DFT results

crystal  method  remark  Schottky barrier to the valence band [eV]
Fm-3m ThGe(100) on Pnma LaAsTe(101)  r2SCAN+rVV10 with HSE06 band edges  this method failed a lab check: a barrier's change between two metals on one substrate  0.28
Ti$_2$InN(0001)/SrMg$_2$Bi$_2$(0001) interface  r2SCAN+rVV10 with HSE06 band edges  this method failed a lab check: a barrier's change between two metals on one substrate  0.60
Cu$_6$Sn$_5$(110)/LaAsTe(100) interface  r2SCAN+rVV10 with HSE06 band edges  this method failed a lab check: a barrier's change between two metals on one substrate  0.21
I41md NbP(001) on I4/m Ga2Te5(101)  r2SCAN+rVV10 with HSE06 band edges  this method failed a lab check: a barrier's change between two metals on one substrate  0.35
I41md TaAs(001) on P213 RuGe(100)  r2SCAN+rVV10 with HSE06 band edges  this method failed a lab check: a barrier's change between two metals on one substrate  0.20